Computed values

Crystal & Symmetry & System & Method & E_surf [J m⁻²] \\
\hline
hexagonal HfPo & P6₃/mmc & (10-10)-oriented surface, film thickness 9.6 Å & r2SCAN meta-GGA & 0.38 \\